DFT results

formula & system & method & remark & result \\
\hline
formation of 2 H* from surface-bound H$_{2}$ on the (0001) facet of Ru with 1.3 Cp rings per nm² already adsorbed & lateral cell area: 1.59 nm² & harmonic transition-state theory on r2SCAN+rVV10//rev-vdW-DF2 & the same calculation in rev-vdW-DF2 missed its lab check on clean surfaces' barriers & log10 of the backward rate constant in s⁻¹ (300 °C, per site at unit coverages) 6.8; log10 of the reaction probability per collision from the gas (300 °C, if the layer doesn't block it) 0.0 \\
MoF$_{6}$* + B* → MoF$_{5}$* + BF* on Mo(110) & - & harmonic transition-state theory on optB88-vdW//rev-vdW-DF2 & the same calculation in rev-vdW-DF2 missed its lab check on barriers; further bonds break past the saddle & log10 of the backward rate constant in s⁻¹ (300 °C, per site at unit coverages) -12.7 \\
reaction SiCH3* + H* → CH4* + Si* on Si-terminated tetragonal MoSi2(112) precovered with 14.5 O per nm² & lateral cell area: 1.24 nm² & harmonic transition-state theory on rev-vdW-DF2 & this method missed its lab check on clean surfaces' barriers; the surface itself rearranges; the layer rearranges into a higher form than its reference, and a lower one may exist; the layer has a lower arrangement that the search missed; may include a further rebuilding of the surface; the products may have a lower form, or attract & log10 of the backward rate constant in s⁻¹ (300 °C, per site at unit coverages) 5.2 \\